Task: estimate the DFT (LDA) result for 2H-TaS$_2$.
Answer: electronic DOS in a window of about ±0.2 eV centered on the Fermi energy 0.758 states/eV per atom

Task: estimate the DFT (r2SCAN) result for ZrNb$_2$CN$_2$(010) surface (#71) (4.5 Å thick layer).
Answer: electronic DOS in a window of about ±0.2 eV centered on the Fermi energy 0.420 states/eV per atom

Task: estimate the DFT-PBE result for a slab model of the (001) surface of IrO$_2$ (approximately 10 Å thick, with Sn on the outermost Ir sites).
Answer: electronic DOS in a window of about ±0.2 eV centered on the Fermi energy 0.499 states/eV per atom

Q: What does DFT (r2SCAN) give for Ru$_4$Cu$_3$Al$_3$(100) surface (#12) (7.3 Å thick layer) (remark: doubtful: the cells may differ in a second way, such as a distortion that only some of them made, so their differences needn't come from the stated change)?
A: The electronic DOS in a window of about ±0.2 eV centered on the Fermi energy is 0.753 states/eV per atom.

Task: estimate the DFT-PBEsol result for the (110) surface of RuIr (P4/mmm) (7.6 Å film).
Answer: electronic DOS in a window of about ±0.2 eV centered on the Fermi energy 1.222 states/eV per atom

Q: What does DFT-PBE give for the (100) surface of Hf3NbN4 (C2/m) (10.4 Å film)?
A: The electronic DOS in a window of about ±0.2 eV centered on the Fermi energy is 0.502 states/eV per atom.

Q: What does DFT (r2SCAN) give for TaVC (#156)?
A: The electronic DOS in a window of about ±0.2 eV centered on the Fermi energy is 0.317 states/eV per atom and the avg. Fermi velocity v$_F$ is 2.931 10⁵ m/s.

Task: estimate the revPBE result for a VCrMo₂N₄(112̄0) slab (P3̄m1, No. 164) (5.6 Å film) (remark: doubtful).
Answer: electronic DOS in a window of about ±0.2 eV centered on the Fermi energy 0.673 states/eV per atom

Q: What does DFT-PBEsol give for CuAl$_5$(100) surface (#65) (3.9 Å thick layer)?
A: The electronic DOS in a window of about ±0.2 eV centered on the Fermi energy is 0.581 states/eV per atom.

Q: What does DFT-PBEsol give for body-centered cubic Ta(001) surface (13.3 Å thick layer)?
A: The electronic DOS in a window of about ±0.2 eV centered on the Fermi energy is 0.986 states/eV per atom.

Q: What does optB88-vdW give for the (100) surface of NdRh2Si2 (I4/mmm) (6.1 Å film) (remark: doubtful)?
A: The electronic DOS in a window of about ±0.2 eV centered on the Fermi energy is 0.619 states/eV per atom.

Q: What does PBE+D3(BJ) give for AuSbTe$_2$(11-20) surface (#160) (6.2 Å thick layer)?
A: The electronic DOS in a window of about ±0.2 eV centered on the Fermi energy is 0.504 states/eV per atom.

Task: estimate the DFT-PBEsol result for NaFeAs(100) surface (#129) (7.9 Å thick layer) (remark: doubtful).
Answer: electronic DOS in a window of about ±0.2 eV centered on the Fermi energy 1.272 states/eV per atom

Task: estimate the DFT-PBEsol result for Li$_2$Mg$_4$CoAu(11-20) surface (#166) (6.8 Å thick layer).
Answer: electronic DOS in a window of about ±0.2 eV centered on the Fermi energy 0.633 states/eV per atom

Q: What does DFT (r2SCAN) give for Ta$_2$WSi$_6$(001) surface (#21) (13.1 Å thick layer)?
A: The electronic DOS in a window of about ±0.2 eV centered on the Fermi energy is 0.546 states/eV per atom.

Task: estimate the r2SCAN+D3(BJ) result for rhombohedral Li₂AuAlAs₂ (R3m, No. 160).
Answer: electronic DOS in a window of about ±0.2 eV centered on the Fermi energy 0.064 states/eV per atom